Crystal & Symmetry & System & Functional & Remark & Result \\
\hline
FrSc(SeO4)2 & P-3, #147 & zinc-on-scandium substitution (Zn_Sc) & r²SCAN with HSE06 band edges & further charges may be stable & no. of unpaired electrons for defect charge 0 1; no. of unpaired electrons for defect charge -1 0.00 \\
Cr3TiTe8 & R-3m & - & r²SCAN+rVV10 & - & exfoliation energy 20.5 meV/Å²; E_exfoliation 83 meV/atom; E_exf (lower-energy stacking) 22.9 meV/Å²; density of states D(EF) of the free-standing layer 0.31 per eV per atom; monolayer work function 5.39 eV \\
CaMgAg(001) surface & Pnma, #62 & Mg termination above Ag & r2SCAN meta-GGA & - & outward relaxation of surface Mg atoms relative to the slab center -0.10 Å \\
ordered InAs0.75P0.25 & Pmm2, #25 & carbon-on-phosphorus substitution (C_P), under the most favorable growth conditions for the defect & r²SCAN+rVV10 with HSE06 band edges & - & defect formation energy at mid-gap 2.55 eV \\